Computed values

A (010) slab of KNa11BiNb3O16 (No. 8) was studied in r2SCAN meta-GGA, where its ionization energy equals 4.44 eV.
Within r2SCAN meta-GGA, the (001) surface of ThZr2O6 (P-1) is found to have an ionization energy of 6.07 eV.
Within r2SCAN+rVV10, a (10-14) slab of CsTbS2 (No. 166) (remark: 4f levels left out) is found to have an ionization energy of 4.52 eV.
Within r2SCAN meta-GGA, a (102) slab of MgZn3Te4 (No. 121) is found to have an ionization energy of 5.58 eV.
Within r2SCAN+rVV10, a (0001) slab of Cu2HfI6 (No. 147) is found to have an ionization energy of 5.59 eV.
Within r2SCAN+rVV10, a (010) slab of Ca3TeSeS (No. 44) is found to have an ionization energy of 4.51 eV.
A (001) slab of CaBiO(PO4) (No. 14) was studied in r2SCAN meta-GGA, where its ionization energy equals 6.13 eV.
A (10-1) slab of Na3Sr2CaIn3O9 (No. 5) was studied in r2SCAN meta-GGA, where its ionization energy equals 4.58 eV.
The (0001) surface of MgHfSe3 (R-3) was studied in r2SCAN+rVV10, where its ionization energy equals 6.43 eV.
Within r2SCAN+rVV10, a (110) slab of CaMgSnS4 (No. 91) is found to have an ionization energy of 5.97 eV.
A (10-10) slab of wurtzite MgTe was studied in r2SCAN+rVV10, where its ionization energy equals 6.08 eV.
Within r2SCAN meta-GGA, the (100) surface of CaBiZnVO6 (Pnma) is found to have an ionization energy of 7.38 eV.
Within r2SCAN meta-GGA, a (001) slab of Sr5Cr2O7 (No. 71) is found to have an ionization energy of 2.12 eV.
A (31-2) slab of ZnNi4O5 (No. 12) was studied in r2SCAN+U, where its ionization energy equals 5.19 eV.
A (001) slab of V2O5 (No. 12) was studied in r2SCAN meta-GGA, where its ionization energy equals 8.96 eV.
Within r2SCAN+U+rVV10, the (1-11) surface of LiCrF6 (R-3) is found to have an ionization energy of 8.93 eV.
Within r2SCAN meta-GGA, a (10-11) slab of Hf2(CN2)N2 (No. 164) is found to have an ionization energy of 5.74 eV.
A (010) slab of BaBeO2 (No. 69) was studied in r2SCAN meta-GGA, where its ionization energy equals 4.80 eV.
A (010) slab of Ba2PbMoO6 (No. 36) was studied in r2SCAN meta-GGA, where its ionization energy equals 4.98 eV.
Within r2SCAN meta-GGA, a (111) slab of LiWO3 (No. 2) is found to have an ionization energy of 4.37 eV.
A (001) slab of NbO(AsO4) (No. 85) was studied in r2SCAN meta-GGA, where its ionization energy equals 9.30 eV.
Within r2SCAN meta-GGA, a (100) slab of Ca5Mg4N6 (No. 14) is found to have an ionization energy of 2.83 eV.
Within r2SCAN meta-GGA, a (110) slab of SiB3 (No. 74) is found to have an ionization energy of 5.05 eV.
The (0001) surface of PbBi2S4 (R-3m) was studied in r2SCAN meta-GGA, where its ionization energy equals 6.59 eV.
Within r2SCAN meta-GGA, a (101) slab of BeRh2O4 (No. 62) is found to have an ionization energy of 4.92 eV.
A (101) slab of Zn2GeS4 (No. 121) was studied in r2SCAN meta-GGA, where its ionization energy equals 6.54 eV.
A (100) slab of CdGa2O4 spinel was studied in r2SCAN meta-GGA, where its ionization energy equals 6.04 eV.
A (100) slab of Ag2PbMgS4 (No. 82) was studied in r2SCAN meta-GGA, where its ionization energy equals 5.52 eV.
A (010) slab of KBaCuTeO6 (No. 44) was studied in r2SCAN+rVV10, where its ionization energy equals 5.79 eV.
A (100) slab of Ra3SiO (No. 62) was studied in r2SCAN+rVV10, where its ionization energy equals 1.90 eV.
A (010) slab of CuMoO4-III was studied in r2SCAN meta-GGA, where its ionization energy equals 8.28 eV.
A (102) slab of MgZnTe2 (No. 122) was studied in r2SCAN+rVV10, where its ionization energy equals 5.74 eV.